formula  theory  remark  insulator density [g/cm³]  insulator's optical permittivity
film of Al$_{0.8}$Hf$_{0.2}$O$_{1.6}$ on 4H-SiC  DFT (r2SCAN)  a learned potential made the glass  4.668  3.088
film of TiO$_2$ on InGaSb$_2$  DFT (r2SCAN)  a learned potential made the glass; this method failed its lab check  3.211  4.547
film of Al$_{0.7}$Ta$_{0.3}$O$_{1.8}$ on single-layer MoTe$_2$  DFT (r2SCAN)  a learned potential made the glass; this method failed its lab check  4.653  3.093
film of Al$_{0.7}$Ta$_{0.3}$O$_{1.54}$N$_{0.17}$ on GaN  DFT (r2SCAN)  a learned potential made the glass  4.768  3.264
film of Al$_{0.7}$Mg$_{0.3}$O$_{1.35}$ on single-layer WSe$_2$  DFT (r2SCAN)  a learned potential made the glass; this method failed its lab check  2.900  2.679
film of Ti$_{0.7}$Al$_{0.3}$O$_{1.85}$ on GaN  DFT (r2SCAN)  a learned potential made the glass  3.023  3.773
film of TiO$_{1.71}$N$_{0.19}$ on Ge$_7$Sn  DFT (r2SCAN)  a learned potential made the glass; this method failed its lab check  3.338  4.990
film of Al$_{0.8}$Sc$_{0.2}$O$_{1.5}$ on Ge  DFT (r2SCAN)  a learned potential made the glass; this method failed its lab check  3.161  3.013
film of Ti$_{0.7}$Al$_{0.3}$O$_{1.85}$ on 4H-SiC  DFT (r2SCAN)  a learned potential made the glass  3.023  3.773
film of AlO$_{0.6}$N$_{0.6}$ on GaAs  DFT (r2SCAN)  a learned potential made the glass; this method failed its lab check  3.007  3.534
film of Ti$_{0.9}$Be$_{0.1}$O$_{1.9}$ on GaN  DFT (r2SCAN)  a learned potential made the glass  3.192  4.401
amorphous Al0.8Ge0.2O1.6 on 4H-SiC  DFT (r2SCAN)  a learned potential made the glass  3.375  2.780